Compound	Theory	Remark	Exchange rate per path with a surface atom at 25 °C [s⁻¹]	Exchange rate per path with a surface atom at 100 °C [s⁻¹]	Exchange rate per path with a surface atom at 250 °C [s⁻¹]
niobium adatom on copper (110)	transition-state theory on r2SCAN+rVV10	this method missed its lab check on barriers; the adatom is metastable, as it's lower once it enters or rearranges the surface; functionals disagree on its spin; the prefactor is assumed, and may be tenfold off	3.4e+09	1.2e+10	5.2e+10